Calculated properties

r2SCAN predicts that Zr15RuO32 in P1 has a ρ of 6.12 g cm⁻³, a decomposition energy (negative if stable) of 49 meV/atom and an atomization energy per atom of 7.34 eV atom⁻¹.

r2SCAN gives Ni3RbAs2 in C2/m, monoclinic a ρ of 6.13 g cm⁻³, a decomposition energy (negative if stable) of 30 meV/atom, an atomization energy per atom of 3.75 eV atom⁻¹ and a density of states at the Fermi level of 0.60 per eV per atom.

r2SCAN gives GaHgAgS3 in Cm, monoclinic a ρ of 5.71 g cm⁻³, a decomposition energy (negative if stable) of 38 meV/atom and an atomization energy per atom of 2.95 eV atom⁻¹.

r2SCAN gives Ti5Mn4In in P4/mmm a ρ of 6.48 g cm⁻³, an atomization energy per atom of 4.02 eV atom⁻¹ and a density of states at the Fermi level of 0.61 per eV per atom.

r2SCAN predicts that IrY2Si in Amm2, orthorhombic has a ρ of 7.52 g cm⁻³, a decomposition energy (negative if stable) of 44 meV/atom, an atomization energy per atom of 5.94 eV atom⁻¹ and a density of states at the Fermi level of 0.57 per eV per atom.

r2SCAN predicts that Ba2YCoO5 in P21/c has a ρ of 5.60 g cm⁻³, a decomposition energy (negative if stable) of 3 meV/atom and an atomization energy per atom of 5.77 eV atom⁻¹.

r2SCAN gives LaSrN2 in C2/m, monoclinic a ρ of 5.32 g cm⁻³, a decomposition energy (negative if stable) of 43 meV/atom, an atomization energy per atom of 4.89 eV atom⁻¹ and a density of states at the Fermi level of 0.20 per eV per atom.

r²SCAN+rVV10 predicts that Zr4BaS8 in R-3m, rhombohedral has a ρ of 3.64 g cm⁻³, a decomposition energy (negative if stable) of 22 meV/atom, an atomization energy per atom of 5.84 eV atom⁻¹ and a density of states at the Fermi level of 0.37 per eV per atom.

r2SCAN predicts that Pd4Cu3Si in I4/mmm has a ρ of 10.17 g cm⁻³, a decomposition energy (negative if stable) of 31 meV/atom, an atomization energy per atom of 4.41 eV atom⁻¹ and a density of states at the Fermi level of 0.29 per eV per atom.

r2SCAN gives Ni2BaSi in Pmmn, orthorhombic a ρ of 5.94 g cm⁻³, a decomposition energy (negative if stable) of -41 meV/atom, an atomization energy per atom of 4.47 eV atom⁻¹ and a density of states at the Fermi level of 0.40 per eV per atom.

r²SCAN+rVV10 gives Ta4MoS10 in Cmcm a ρ of 6.59 g cm⁻³, a decomposition energy (negative if stable) of -2 meV/atom, an atomization energy per atom of 5.84 eV atom⁻¹ and a density of states at the Fermi level of 0.22 per eV per atom.

PBEsol gives Mn11Pd21 in P4/mmm a ρ of 10.41 g cm⁻³, a decomposition energy (negative if stable) of 13 meV/atom and a density of states at the Fermi level of 0.56 per eV per atom.

When LaP (Fm-3m) is measured, the density is 5.157 g/cm³ (X-ray) and the cohesive energy is 1050 kJ/mol (heats of formation). r2SCAN predicts that rock-salt lanthanum phosphide has a ρ of 5.04 g cm⁻³, a decomposition energy (negative if stable) of -235 meV/atom and an atomization energy per atom of 5.48 eV atom⁻¹.

r2SCAN gives MnNd2N3 in Immm, orthorhombic a ρ of 7.43 g cm⁻³ and a decomposition energy (negative if stable) of -37 meV/atom.

PBEsol predicts that MgLa3N in Pm-3m, cubic has a ρ of 5.69 g cm⁻³, a decomposition energy (negative if stable) of -27 meV/atom and a density of states at the Fermi level of 0.91 per eV per atom.

r2SCAN predicts that Y6Bi17PtO36 in P1 has a ρ of 7.77 g cm⁻³, a decomposition energy (negative if stable) of 96 meV/atom and an atomization energy per atom of 4.69 eV atom⁻¹.

r²SCAN+rVV10 gives PbTiO4 in I41md a ρ of 7.33 g cm⁻³, a decomposition energy (negative if stable) of 73 meV/atom and an atomization energy per atom of 5.37 eV atom⁻¹.

HSEsol gives Sn4CdPb11Te16 in Cm, monoclinic a ρ of 7.87 g cm⁻³ and a decomposition energy (negative if stable) of 19 meV/atom.

r2SCAN predicts that PdY3Ge3 in C2/m, monoclinic has a ρ of 6.55 g cm⁻³, a decomposition energy (negative if stable) of 2 meV/atom, an atomization energy per atom of 5.02 eV atom⁻¹ and a density of states at the Fermi level of 0.42 per eV per atom.

r²SCAN+rVV10 predicts that lanthanum orthoantimonate (LaSbO4) in P21/c, monoclinic has a ρ of 6.14 g cm⁻³, a decomposition energy (negative if stable) of 134 meV/atom and an atomization energy per atom of 5.54 eV atom⁻¹.

r2SCAN predicts that BiAuCa in F-43m, cubic has a ρ of 8.99 g cm⁻³, a decomposition energy (negative if stable) of -102 meV/atom, an atomization energy per atom of 3.41 eV atom⁻¹ and a density of states at the Fermi level of 0.09 per eV per atom.

In experiments on CaAl2O4 (P21/c), the density is 2.98 g/cm³. r²SCAN+rVV10 gives CaAl2O4 in P21/m a ρ of 3.66 g cm⁻³, a decomposition energy (negative if stable) of -17 meV/atom and an atomization energy per atom of 6.40 eV atom⁻¹.

r²SCAN+rVV10 predicts that D03 W3Ta has a ρ of 18.79 g cm⁻³, a decomposition energy (negative if stable) of 6 meV/atom, an atomization energy per atom of 8.47 eV atom⁻¹ and a density of states at the Fermi level of 0.40 per eV per atom.

r2SCAN gives NiSi3P4 in I-42m, tetragonal a ρ of 3.20 g cm⁻³, a decomposition energy (negative if stable) of -14 meV/atom and an atomization energy per atom of 4.32 eV atom⁻¹.